First-principles data

ferroelectric orthorhombic hafnium(IV) oxide, point defect Sc<sub>Hf</sub>, charge +1, spin 1, about C1 symmetry, nucleus: Hf with 7 O at 2.02 to 2.25 Å, 2.25 Å from the atom with the most spin / HSE (remark: a lower, rearranged state exists; the electron may be partly the host's own; the isotropic part lacks core polarization) / A<sub>iso</sub>(¹⁷⁷Hf): -7.49 MHz / ¹⁷⁷Hf anisotropic hyperfine parameter b (A∥ = a + 2b): 0.36 MHz